First-principles data

According to ωB97X-D3(BJ), gaseous MnCp(CO)2(NH3)⁺ (doublet, cation of: amminedicarbonyl(cyclopentadienyl)manganese) has a Hirshfeld partial charge on manganese of 0.14 e, a Hirshfeld charge of the cyclopentadienyl ligand of 0.30 e, a Hirshfeld charge per carbonyl ligand of 0.11 e, a stockholder (Hirshfeld) charge on the ammine group of 0.35 e, a Hirshfeld atomic spin population of manganese of 0.97 and an integrated spin density on the cyclopentadienyl moiety (Hirshfeld partitioning) of 0.01.